Calculated properties

DFT-r2SCAN run on rhombohedral AgAlS₂ (space group R-3m) finished: total magnetic moment per atom = 0.00 Bohr magnetons per atom
DFT-r2SCAN run on WMoSe4 (space group P-6m2) finished: V/N = 21.7 A^3/atom